DFT results

Q: What does DFT-r2SCAN give for GaV2S4 in Imm2?
A: The mean Bader basin volume V_Bader of Ga is 21.5 Å3, the mean Bader basin volume V_Bader of V is 9.1 Å3 and the mean Bader basin volume V_Bader of S is 22.8 Å3.

Q: What does DFT-r2SCAN give for Y3Sc2Mg2 in Cmmm?
A: The mean Bader basin volume V_Bader of Y is 25.8 Å3, the mean Bader basin volume V_Bader of Sc is 27.7 Å3 and the mean Bader basin volume V_Bader of Mg is 30.2 Å3.

Task: estimate the r2SCAN+rVV10 result for Ca4PI5 in C2/m.
Answer: mean Bader basin volume V_Bader of Ca 14.5 Å3, mean Bader basin volume V_Bader of P 40.8 Å3 and mean Bader basin volume V_Bader of I 50.1 Å3

Q: What does DFT-r2SCAN give for Cs3ZnF5 (cesium zinc fluoride) in I4/mcm?
A: The mean Bader basin volume V_Bader of Cs is 34.2 Å3, the mean Bader basin volume V_Bader of Zn is 11.2 Å3 and the mean Bader basin volume V_Bader of F is 17.2 Å3.

Q: What does r2SCAN+rVV10 give for Rb2HgI4 (rubidium mercury iodide) in P21/m?
A: The mean Bader basin volume V_Bader of Rb is 30.6 Å3, the mean Bader basin volume V_Bader of Hg is 27.6 Å3 and the mean Bader basin volume V_Bader of I is 55.4 Å3.

Q: What does r2SCAN+rVV10 give for C9H8O4 in P-1?
A: The mean Bader basin volume V_Bader of C is 9.0 Å3, the mean Bader basin volume V_Bader of H is 6.1 Å3 and the mean Bader basin volume V_Bader of O is 16.2 Å3.

Q: What does DFT-r2SCAN give for the Mg-Ag-Bi compound MgAg2Bi in P4/mmm?
A: The mean Bader basin volume V_Bader of Mg is 6.6 Å3, the mean Bader basin volume V_Bader of Ag is 24.7 Å3 and the mean Bader basin volume V_Bader of Bi is 29.1 Å3.

Q: What does r2SCAN+rVV10 give for CuIn5Te8 (copper indium telluride) in P-42m?
A: The mean Bader basin volume V_Bader of Cu is 17.4 Å3, the mean Bader basin volume V_Bader of In is 24.7 Å3 and the mean Bader basin volume V_Bader of Te is 42.1 Å3.